* C (Fd-3m), substitutional lanthanum impurity, charge -1: HSE06 (remark: from a small supercell, whose images affect the defect strongly) radial distance R of the 4 nearest C atoms from La 2.03 angstrom, longitudinal force constant Φ_L(La–C) for the 4 C atoms nearest to La 23.2 eV/Å²
* 3C-SiC (F-43m), La on Si's site, charge -1: r2SCAN radial distance R of the 4 nearest C atoms from La 2.30 angstrom, longitudinal force constant Φ_L(La–C) for the 4 C atoms nearest to La 10.5 eV/Å²